Computed values

| Formula | System | Method | Remark | E_bind to an adjacent Hf vacancy (> 0 for attraction) [eV] | Vacancy-hop activation energy relative to Hf self-diffusion (migration barrier difference minus binding energy) [eV] |
|---|---|---|---|---|---|
| Rh atom occupying an Hf site in amorphous Hf₄₁Si₁₁N₄₈ | average over sites | PBEsol on r²SCAN geometries | not checked against measurements; a learned potential made the glass; some hops don't start from their lowest state; only 1 site gave a value; sites were chosen for an easy hop of the host's atom | -0.46 | -0.54 |